Simulation summary

PET-OMat-S+D3(BJ) (machine-learned potential) predicts that a freestanding sheet of germanium disulfide (space group P4₂/nmc, no. 137) (2 layers) has a cleavage energy E_cl of 0.34 J/m^2.